Calculated properties

At the PBEsol level, Mg replacing Mo at a ⟨100⟩ dislocation of edge character in molybdenum (Mo) (Im-3m) (b = ⟨100⟩, line direction ⟨011⟩, slip plane (011), defect spacing of 8.9 Å along the line) (remark: the same calculation in r2SCAN missed its lab check in other metals) shows an Eb to the dislocation, positive if attractive of 0.92 eV.
At the HSE06 on r²SCAN geometries level, interstitial Mg at the threading screw (c-type) dislocation in GaN (P63mc) (Burgers vector [0001], line along [0001], lowest core structure found, one defect per 10.4 Å of line) (remark: the same calculation in r2SCAN missed its lab check in Si; the core shifts or is rebuilt, so it depends on the defects' spacing) shows a dislocation binding energy for a Fermi level 1.36 eV above the valence band maximum, positive if attractive of 2.15 eV and a dislocation binding energy for a Fermi level 3.07 eV above the valence band maximum, positive if attractive of 5.71 eV.
At the RPBE on PBEsol geometries level, Ag on Rh's site at the 1/2⟨110⟩ edge dislocation in Rh (Fm-3m) (Burgers vector 1/2⟨110⟩, line along ⟨112⟩, glide plane (111), one defect per 9.3 Å of line) (remark: the same calculation in r2SCAN missed its lab check in other metals) shows an Eb to the dislocation, positive if attractive of 0.52 eV.
According to r²SCAN, interstitial H at the 90° Shockley partial in Ge (Fd-3m) (Burgers vector 1/6⟨112⟩, line along ⟨110⟩, glide plane (111), core structure: glide set, with the double-period reconstruction, one defect per 16.1 Å of line) (remark: this method missed its lab check in Si) has a dislocation binding energy with the Fermi level at the middle of the band gap, positive if attractive, defect charge +1 in the bulk and -1 at the dislocation core of 0.53 eV, a dislocation binding energy of the defect with charge +1, positive if attractive of 0.49 eV and a dislocation binding energy of the defect with charge -1, positive if attractive of 0.76 eV.
At the RPBE on PBEsol geometries level, chlorine interstitial at the 60-degree dislocation with a 1/2⟨110⟩ Burgers vector in iridium (Ir) (Fm-3m) (dislocation with b = 1/2⟨110⟩ lying along ⟨110⟩ in the (111) slip plane, defect–image distance 8.1 Å along the line) (remark: the same calculation in r2SCAN missed its lab check in other metals) shows an Eb to the dislocation, positive if attractive of 5.38 eV.
According to r²SCAN, C-site S at the C-core 30° partial (Shockley type, basal plane) in silicon carbide (SiC) (P63mc) (4H polytype, Burgers vector 1/3⟨1-100⟩, line along ⟨11-20⟩, glide plane (0001), core structure: glide set, with its core atoms paired along the line, one defect per 12.3 Å of line) (remark: this method missed its lab check in Si) has a dislocation binding energy for a Fermi level 0.44 eV above the valence band maximum, positive if attractive of 1.02 eV and a dislocation binding energy for a Fermi level 1.85 eV above the valence band maximum, positive if attractive of 3.34 eV.
According to r²SCAN, positive (interstitial-type) Frank partial with an La interstitial in silicon (Si) (Fd-3m) (Burgers vector 1/3⟨111⟩, line along ⟨110⟩, fault plane (111), core structure: 5/7 ring, with every atom fourfold, one defect per 15.4 Å of line) (remark: this method missed its lab check) has a dislocation binding energy for a Fermi level 0.16 eV above the valence band maximum, positive if attractive of 3.73 eV and a dislocation binding energy for a Fermi level 0.42 eV above the valence band maximum, positive if attractive of 3.75 eV.
At the RPBE on PBEsol geometries level, Ar_Al at the 1/2⟨110⟩ edge dislocation in aluminum (Al) (Fm-3m) (dislocation with b = 1/2⟨110⟩ lying along ⟨112⟩ in the (111) slip plane, defect–image distance 9.8 Å along the line) (remark: the same calculation in r2SCAN missed its lab check) shows an Eb to the dislocation, positive if attractive of 1.27 eV.